First-principles data

r²SCAN+rVV10 run on HfO2 in the tetragonal P42/nmc phase with 6.25% titanium substitution on the cation sublattice, in-plane cell vectors of the polar phase's (111) plane scaled by +3% biaxial strain, own orientation of lowest energy, one special quasi-random Hf30Ti2O64 cell (remark: not checked against measurements; the tetragonal cell is distorted, and is tetragonal only on average) finished: tr(ε∞)/3 = 4.78
r²SCAN+rVV10 run on Y-doped, O-deficient tetragonal Hf0.5Zr0.5O2 (P42/nmc) with Y on 12.5% of cation sites and compensating vacancies on 3.12% of O sites, in-plane cell vectors of the polar phase's (111) plane scaled by +2% biaxial strain, own orientation of lowest energy, one special quasi-random Hf14Zr14Y4O62 cell (remark: not checked against measurements; the tetragonal cell is distorted, and is tetragonal only on average) finished: tr(ε∞)/3 = 4.74
DFT (PBEsol) run on t-phase ZrO2 (space group P42/nmc) with 3.12 cation% Ba and 6.25 cation% Ta, unstressed, disorder represented by a single Zr29Ta2BaO64 quasirandom cell (remark: not checked against measurements; the tetragonal cell is distorted, and is tetragonal only on average) finished: tr(ε∞)/3 = 5.58
DFT (PBEsol) run on t-phase ZrO2 (space group P42/nmc) with 3.12 cation% Sr and 3.12 cation% W, unstressed, disorder represented by a single Zr30SrWO64 quasirandom cell (remark: not checked against measurements) finished: tr(ε∞)/3 = 5.55
r2SCAN meta-GGA run on ZrO2:(Al,Ta) in the polar Pca2₁ phase, on 6.25% and 6.25% of cation sites respectively, unstressed, disorder represented by a single Zr28Al2Ta2O64 quasirandom cell (remark: not checked against measurements) finished: tr(ε∞)/3 = 4.97
r2SCAN meta-GGA run on Hf0.5Zr0.5O2 in the tetragonal P42/nmc phase with 25% cerium substitution on the cation sublattice, unstressed, disorder represented by a single Hf12Zr12Ce8O64 quasirandom cell (remark: not checked against measurements; the tetragonal cell is distorted, and is tetragonal only on average) finished: tr(ε∞)/3 = 5.43
DFT-LDA run on (Al, V) co-doped monoclinic HfO2 (P21/c) with 3.12% Al and 3.12% V on the cation sites, unstressed, disorder represented by a single Hf30AlVO64 quasirandom cell (remark: not checked against measurements) finished: tr(ε∞)/3 = 5.14
r2SCAN meta-GGA run on ZrO2 in the tetragonal P42/nmc phase with 6.25% germanium substitution on the cation sublattice, in-plane cell vectors of the polar phase's (001) plane scaled by +3% biaxial strain, own orientation of lowest energy, one special quasi-random Zr30Ge2O64 cell (remark: not checked against measurements; the tetragonal cell is distorted, and is tetragonal only on average) finished: tr(ε∞)/3 = 4.75